Computed values

Calculations on an N dangling bond (backed by two Si and one Al) near the interface of Si3N4 on the polar faces of Al0.25Ga0.75N (1.2 Å into the amorphous Si3N4 from interface 1, the metal face, (0001), of Al0.25Ga0.75N against Si3N4, total charge 0, reaction: N-H + H′2 → N-H′ + HH′) with r2SCAN+rVV10 (remark: one path at one site in one model; an end point may not be fully relaxed; more than one step, with one saddle converged; not checked against measurements) yield an energy of the transition state relative to the neutral passivated site alone and H2 in the gas of 2.32 eV. With r2SCAN, we obtain for an Si2=N• dangling bond near the Si3N4/polar GaN interfaces (2.4 Å into the amorphous Si3N4 from interface 2, the N face, (000-1), of GaN against Si3N4, total charge 0, reaction: N-H + H′2 → N-H′ + HH′) (remark: one path at one site in one model; an end point may not be fully relaxed; more than one step, with one saddle converged; not checked against measurements) an energy of the transition state relative to the neutral passivated site alone and H2 in the gas of 1.51 eV. Calculations on an O dangling bond (backed by one Si) near the interface of SiO2 on Si(001) (3.8 Å into the amorphous SiO2 from interface 1, total charge 0, reaction: O-H + H′2 → O-H′ + HH′) with RPBE (remark: one path at one site in one model; the same calculation in HSE06 missed its lab check) yield an energy of the transition state relative to the neutral passivated site alone and H2 in the gas of 2.91 eV and an energy of the final state relative to the neutral passivated site alone and H2 in the gas of 0.12 eV.